Within r2SCAN, HoIn3 (Pm-3m) is found to have a Ho 5d electron count per atom (filled states) of 2.4, a Ho 5d-band center vs. EF (occupied states) of -2.28 eV, an In 5s electron count per atom (filled states) of 1.1, an In 5s-band center vs. EF (occupied states) of -5.57 eV, an In 5p electron count per atom (filled states) of 2.0 and an In 5p-band center vs. EF (occupied states) of -3.22 eV.
Within r2SCAN+rVV10, C15H12ClN3O5 (P21) is found to have a C 2p electron count per atom (filled states) of 2.6, a centroid of the occupied C 2p PDOS (E_VBM = 0) of -5.39 eV, a H 1s electron count per atom (filled states) of 0.6, a centroid of the occupied H 1s PDOS (E_VBM = 0) of -6.28 eV, an O 2p electron count per atom (filled states) of 4.4 and a centroid of the occupied O 2p PDOS (E_VBM = 0) of -3.98 eV.
ordered Ba2.5Ca0.5Ag2 (C2/m) was studied in r2SCAN, where its Ba 5p electron count per atom (filled states) equals 6.0, its Ba 5p-band center vs. EF (occupied states) equals -14.65 eV, its Ag 4d electron count per atom (filled states) equals 9.9 and its Ag 4d-band center vs. EF (occupied states) equals -5.02 eV.
Within r2SCAN, LaMgZn2Al (I-4m2) is found to have a La 5d electron count per atom (filled states) of 2.6, a La 5d-band center vs. EF (occupied states) of -1.63 eV, a La 4f electron count per atom (filled states) of 0.1, a La 4f-band center vs. EF (occupied states) of -1.28 eV, a Zn 3d electron count per atom (filled states) of 9.9 and a Zn 3d-band center vs. EF (occupied states) of -7.26 eV.
Within r2SCAN, ordered Ba0.5Sr0.5ZnGe (P-3m1) is found to have a Ba 5p electron count per atom (filled states) of 6.0, a Ba 5p-band center vs. EF (occupied states) of -13.85 eV, a Zn 3d electron count per atom (filled states) of 10, a Zn 3d-band center vs. EF (occupied states) of -7.49 eV, a Ge 4s electron count per atom (filled states) of 1.7 and a Ge 4s-band center vs. EF (occupied states) of -8.26 eV.
V2ZnS4 (Ima2) was studied in r2SCAN, where its Zn 3d electron count per atom (filled states) equals 10, its centroid of the occupied Zn 3d PDOS (E_VBM = 0) equals -7.08 eV, its V 3d electron count per atom (filled states) equals 3.6, its centroid of the occupied V 3d PDOS (E_VBM = 0) equals -1.92 eV, its S 3p electron count per atom (filled states) equals 4.8 and its centroid of the occupied S 3p PDOS (E_VBM = 0) equals -3.39 eV.
BaSr2Np3N8 (R3m) was studied in r2SCAN, where its N 2p electron count per atom (filled states) equals 3.9 and its centroid of the occupied N 2p PDOS (E_VBM = 0) equals -1.98 eV.
N2S3Cl2 (P21) was studied in r2SCAN+rVV10, where its N 2p electron count per atom (filled states) equals 3.6, its centroid of the occupied N 2p PDOS (E_VBM = 0) equals -4.34 eV, its S 3p electron count per atom (filled states) equals 3.1, its centroid of the occupied S 3p PDOS (E_VBM = 0) equals -4.80 eV, its Cl 3p electron count per atom (filled states) equals 5.4 and its centroid of the occupied Cl 3p PDOS (E_VBM = 0) equals -1.52 eV.
AlMnKO4 (P2/m) was studied in r2SCAN+U, where its K 3p electron count per atom (filled states) equals 5.9, its centroid of the occupied K 3p PDOS (E_VBM = 0) equals -11.66 eV, its Mn 3d electron count per atom (filled states) equals 4.8, its centroid of the occupied Mn 3d PDOS (E_VBM = 0) equals -3.32 eV, its Al 3p electron count per atom (filled states) equals 0.6 and its centroid of the occupied Al 3p PDOS (E_VBM = 0) equals -3.36 eV.
Within r2SCAN, Ga3Ni4Ti (P4/mmm) is found to have a Ga 4p electron count per atom (filled states) of 2.5 and a Ga 4p-band center vs. EF (occupied states) of -4.31 eV.
Within r2SCAN, V2GdSmO8 (I-4m2) is found to have a Sm 5d electron count per atom (filled states) of 1.1, a centroid of the occupied Sm 5d PDOS (E_VBM = 0) of -2.50 eV, a Gd 5d electron count per atom (filled states) of 1.1, a centroid of the occupied Gd 5d PDOS (E_VBM = 0) of -2.49 eV, a Gd 4f electron count per atom (filled states) of 7.1 and a centroid of the occupied Gd 4f PDOS (E_VBM = 0) of -1.95 eV.
CrMnRhZn (F-43m) was studied in r2SCAN, where its Zn 3d electron count per atom (filled states) equals 10 and its Zn 3d-band center vs. EF (occupied states) equals -7.25 eV.
Within r2SCAN+rVV10, RbCsGeSeS2 (C2/m) is found to have a Cs 5p electron count per atom (filled states) of 6.0, a centroid of the occupied Cs 5p PDOS (E_VBM = 0) of -7.59 eV, a Rb 4p electron count per atom (filled states) of 6.0, a centroid of the occupied Rb 4p PDOS (E_VBM = 0) of -10.15 eV, a Ge 4s electron count per atom (filled states) of 1.2 and a centroid of the occupied Ge 4s PDOS (E_VBM = 0) of -9.52 eV.
AlIn3La3Ge2 (P-62m) was studied in r2SCAN, where its La 5d electron count per atom (filled states) equals 2.2, its La 5d-band center vs. EF (occupied states) equals -2.38 eV, its La 4f electron count per atom (filled states) equals 0.2, its La 4f-band center vs. EF (occupied states) equals -1.73 eV, its In 5s electron count per atom (filled states) equals 1.1 and its In 5s-band center vs. EF (occupied states) equals -5.88 eV.
Within r2SCAN, MgCu2-type Os2Ce is found to have a Ce 5d electron count per atom (filled states) of 2.5, a Ce 5d-band center vs. EF (occupied states) of -2.95 eV, a Ce 4f electron count per atom (filled states) of 1.1, a Ce 4f-band center vs. EF (occupied states) of -1.05 eV, an Os 5d electron count per atom (filled states) of 6.8 and an Os 5d-band center vs. EF (occupied states) of -2.94 eV.
Within r2SCAN, Au4AgCu2 (Pbam) is found to have a Cu 3d electron count per atom (filled states) of 9.8, a Cu 3d-band center vs. EF (occupied states) of -2.43 eV, an Ag 4d electron count per atom (filled states) of 9.9, an Ag 4d-band center vs. EF (occupied states) of -4.56 eV, an Au 5d electron count per atom (filled states) of 9.8 and an Au 5d-band center vs. EF (occupied states) of -4.36 eV.